According to r2SCAN+D3(BJ), ordered Sc0.5In0.25Al0.25N [Cm] (at 10 GPa) has a mean electronic relative permittivity of 7.612.

According to r2SCAN+D3(BJ)-ATM, ordered Hf0.5Ti0.5O2 [Pmc21] (+1.5% biaxial strain in the (100) plane) has a mean electronic relative permittivity of 3.428 and a long-wavelength refractive index (mean over directions) of 1.851. In the lab, Hf0.5Ti0.5O2 (orthorhombic, Pbcn) shows a refractive index of 2.2 (film, at 550 nm, annealed, XPS Hf:Ti 0.38:0.62).

At the DFT-PBE level, K2CuAs [Cmcm] (remark: doubtful) shows a mean electronic relative permittivity of 6.606 and a long-wavelength refractive index (mean over directions) of 2.570.

At the DFT (LDA) level, La2O3 [P6/mmm] (+2% biaxial strain in the (0001) plane) shows a mean electronic relative permittivity of 3.679 and a long-wavelength refractive index (mean over directions) of 1.918. In the lab, unstrained La2O3 (P-3m1) shows an electronic permittivity of 4 (from refractive index squared) and a refractive index of 2.03 (at 589 nm, only one index listed).